Calculated properties

Formula	Space group	System	Method	Result	lab value
monoclinic Ag2CO3	-	-	r2SCAN+rVV10	E_form -0.87 eV/atom	formation enthalpy = -506.14 kJ/mol (298 K)
Hf3Ni3GaSi2	P-62m	-	DFT (r2SCAN)	E_form -0.77 eV/atom	-
NiVOF5	P1	-	r2SCAN+U+rVV10	E_form -2.55 eV/atom	-
CrSbS3	Pnma	transition: Curie	PBE linear response, mean field	MFA Curie temperature from linear-response J_ij 172 K	-
Na2AuBi	Cmcm	-	DFT (PBE)	calculated density 6.79 g/cm^3; formation energy with respect to competing phases -29 meV per atom; cohesive energy 2.32 eV/atom	-
BeVO2(AsO4)	Cc	-	hybrid DFT (HSE06)	theoretical minimum direct energy gap 4.66 eV	-
AgBiOI2	P21/m	-	DFT (PBEsol)	net magnetization 0.00 μ_B/atom	-
Sr2UF8	I4/mmm	-	r2SCAN+rVV10	calculated density 5.01 g/cm^3; cohesive energy 5.67 eV/atom	-
LiCu(BF4)F2	C2/m	-	DFT (r2SCAN)	atomic volume 14.0 Å³ per atom	-
Ba3Mg2(CO3)4(C2O4)	C2	-	PBE0	net magnetization 0.00 μ_B/atom	-
NaMg2InTe4	I-42m	-	r2SCAN+rVV10	E_form -0.85 eV/atom	-
hexagonal EuCl3	-	-	DFT (r2SCAN)	calculated density 4.25 g/cm^3; cohesive energy 3.79 eV/atom	density = 4.471 g/cm³ (308 K)
Ca2Au2In	P4/mbm	-	DFT (r2SCAN)	calculated density 8.05 g/cm^3; formation energy with respect to competing phases 32 meV per atom; cohesive energy 3.46 eV/atom; DOS(E_F) 0.55 per eV per atom	-
BaSrOI2	Ima2	-	r2SCAN+rVV10	calculated density 4.93 g/cm^3; formation energy with respect to competing phases 27 meV per atom	-
MnNiAs	P-62m	-	DFT (r2SCAN)	highest magnetic moment on any atom 3.79 Bohr magnetons; volume magnetization μ_0M 0.00 T; Fermi-level spin polarization magnitude 0.0 %; ferromagnetic stabilization energy relative to the lowest competing magnetic order -24 meV per magnetic atom	-
NiPdAl3	P3m1	-	DFT (r2SCAN)	atomic volume 14.7 Å³ per atom	-